With PW91, we obtain for RuCo₂IrSi₈ (space group Cmmm) (remark: doubtful: it includes the strain energy of another functional's geometry) a ΔE_mix vs. Cmmm RuCo₃Si₈ and Cmmm RuIr₃Si₈ of -3.937 meV/atom.